r²SCAN run on monoclinic ZrO2 [P21/c], W on Zr's site finished: QTAIM charge of the W atom with the defect in the +2 charge state = 3.15 e, QTAIM charge of the W atom with the defect in the +1 charge state = 2.82 e, QTAIM charge of the W atom with the defect in the 0 charge state = 2.48 e, QTAIM charge of the W atom with the defect in the -1 charge state = 2.22 e, QTAIM charge of the W atom with the defect in the -2 charge state = 1.96 e
HSE06 on r²SCAN geometries run on underdense amorphous InGaZnO4 of density 5.53 g/cm³, O atom (bonded to 1 In and 2 Zn; 3.62 Å from the defect) at interstitial H (charge +1; as a hydroxyl; nearest metals Zn at 2.4 Å, Zn at 2.5 Å, Zn at 2.7 Å, In at 3.1 Å and Ga at 3.4 Å) (remark: such values missed their lab check; a learned potential made the glass; includes a lasting rearrangement of the glass) finished: ¹⁷O quadrupolar coupling constant C_Q = 5.70 MHz
r²SCAN run on Al [Fm-3m, #225], (111) cleavage through a layer of substitutional Nb on Al sites, niobium sheet concentration 3.63/nm², equivalent to 1 in every 4 primitive planar cells, neutral supercell, split at an interlayer distance of 2.30 Å finished: traction at a rigid opening displacement of 0.25 Å = 11.8 GPa, traction at a rigid opening displacement of 0.45 Å = 15.2 GPa, traction at a rigid opening displacement of 0.52 Å = 15.4 GPa, traction at a rigid opening displacement of 0.65 Å = 14.9 GPa, traction at a rigid opening displacement of 0.9 Å = 12.4 GPa, traction at a rigid opening displacement of 1.4 Å = 7.52 GPa
HSE06 run on zinc-blende SiC, Mn(Si), q = +1, 2 unpaired spins (remark: from a small supercell, whose images affect the defect strongly) finished: direction-independent on-site spring constant k of manganese = 21.1 eV/Å²
r²SCAN+rVV10//rev-vdW-DF2 run on Al(CH3CH(CH2)CH3)2(CH2CHCH2) adsorbed on Al/Ni-terminated NiAl(110) (remark: the same calculation in rev-vdW-DF2 missed its lab check; some starts fell apart, so it may be short-lived) finished: Ead (negative = bound) = -1.83 eV, formation energy (reference species: Al(s), CH4(g), H2(g)) = 7.61 eV
HSE06 run on GeSi3 [P-4m2], Bi on Si's site, an ordered alloy, on the 2g site with 2 Si + 2 Ge neighbours at a mean 2.38 Å finished: distance between Bi and its nearest neighbor Si in the +1 charge state = 2.61 Å, off-centre displacement of the Bi atom at charge +1 = 0.01 Å, distance between Bi and its nearest neighbor Si in the 0 charge state = 2.64 Å, off-centre displacement of the Bi atom at charge 0 = 0.03 Å
PBEsol at r²SCAN's lattice run on Si, N(i), charge +1, C2v symmetry, local vibrational mode: the 2nd highest of 2 finished: harmonic wavenumber for a supercell of 64 lattice sites with single-k-point sampling = 824 cm-1
rev-vdW-DF2 run on RuH(PF3)4 on Al-terminated RuAl(100) (remark: some starts fell apart, so it may be short-lived) finished: shortest adsorbate-to-substrate F–Al bond distance = 2.12 Å, shortest adsorbate-to-substrate H–Al bond distance = 1.97 Å, r_max(Ru–P), adsorbate-internal bonds = 2.23 Å, r_max(F–P), adsorbate-internal bonds = 1.70 Å, Ru–H bond distance in the adsorbate = 1.71 Å
PBEsol run on diffusion of the Si vacancy along the (101) twin boundary in C54 TiSi2, with a the shortest axis and c the longest (remark: not checked against measurements) finished: segregation energy of the defect from the TiSi2 lattice interior (negative = trapped at the boundary) = -1.40 eV
ωB97X-D3(BJ) run on gaseous SiH3Br, name: bromosilane finished: distance between the central Si atom and a coordinating H atom = 1.477 Å, distance between the silicon and bromine atoms = 2.214 Å, θ(Br–Si–H) = 108 °, θ(H–Si–H) = 111 °
transition-state theory with Eckart tunneling on ωB97M-V//ωB97X-D3(BJ) run on gas-phase oxidative addition WCp2 + SiH4 → WH(SiH3)Cp2 (remark: this method missed its lab check on rates; spin-contaminated; needs a change of spin, so may be far slower; may be far slower at low pressure; strong spin-orbit coupling is left out) finished: log10 P_rxn (per collision, singlet channel, T = 100 °C, high-pressure limit) = -8.4, log10 P_rxn (per collision, singlet channel, T = 200 °C, high-pressure limit) = -7.5, log10 P_rxn (per collision, singlet channel, T = 300 °C, high-pressure limit) = -6.8, log10 P_rxn (per collision, singlet channel, T = 400 °C, high-pressure limit) = -6.3
scalar-relativistic CCSD(T) run on single gas-phase pair of neutral Br and La atoms, vs. Ecm, classical scattering on the repulsive part of V(r), lowest state found (remark: not checked against measurements; less sure, as one determinant describes the pair poorly) finished: diffusion cross-section Q⁽¹⁾ at E = 100 eV = 5.67 Å², diffusion cross-section Q⁽¹⁾ at E = 300 eV = 3.45 Å², diffusion cross-section Q⁽¹⁾ at E = 1000 eV = 1.84 Å², diffusion cross-section Q⁽¹⁾ at E = 3000 eV = 0.962 Å²
rev-vdW-DF2 on r²SCAN+rVV10 geometries run on single Mo adatom on a free-standing pristine 1T-SnS2 monolayer (remark: not checked against measurements; assumes that the spin changes freely) finished: trans-sheet penetration energy barrier measured from the deepest adsorption or binding site = 3.23 eV
r²SCAN on r²SCAN+rVV10 geometries run on aluminum replacing hafnium paired with a vacancy of oxygen at the 180-degree domain wall on (100) in polar orthorhombic (Pca21) HfO2, same tetragonal distortion in both domains, no polar-layer offset, q = +1, complex at nonpolar parent coordinates (0, 0, 0) and (0.25, -0.25, 0.25), 3-coordinate O site, 51 Å² of DW per complex, DW motion without O leaving its cation tetrahedron (remark: not checked against measurements; the wall slides freely from some places; the fixed cell favours places midway through a step; depends on the cell's width; a well on the path isn't counted; uncorrected for its images' field, which can attract the wall) finished: highest overall energy barrier for domain-wall motion past the defect in the easier direction = 0.539 eV, overall activation energy for the domain wall to cross the defect, harder direction = 1.211 eV
r²SCAN+rVV10 run on amorphous Ta2O5, one He atom, at one cell's bottleneck, in a ring of 5 Ta and 5 O atoms, centred 1.88 Å from the nearest atom of the undisturbed glass, closest contact He to O 2.15 Å, at the transition state (remark: a learned potential made the glass) finished: net charge on the He atom by Bader partitioning = -0.03 e, largest shift in position of a host atom = 0.29 Å, host strain energy = 0.20 eV
ωB97M-V//ωB97X-D3(BJ) run on gas-phase oxidative addition Ru(C2H5)Cp(CO) + Si2H6 → Ru(C2H5)(SiH3)2Cp(CO) (remark: this method missed its lab check on transition metals' reaction enthalpies; the bond is only partly broken in the product) finished: heat of reaction ΔH at 298 K = -121.0 kJ/mol, Gibbs free energy of reaction at 100 °C and 1 bar = -52.5 kJ/mol, Gibbs free energy of reaction at 200 °C and 1 bar = -33.8 kJ/mol, Gibbs free energy of reaction at 300 °C and 1 bar = -15.3 kJ/mol, Gibbs free energy of reaction at 400 °C and 1 bar = 3.2 kJ/mol